DFT results

DFT-LDA gives Zr$_{2}$S$_{2}$SeTe (P3m1) (at the lattice parameters of Pt$_{2}$S$_{2}$SeTe) (remark: doubtful: it relaxed to a cell whose proportions differ from the given one's by over 8%) a density of electronic states g(E) within roughly 0.2 eV on either side of the Fermi level of 0.320 states/eV per atom.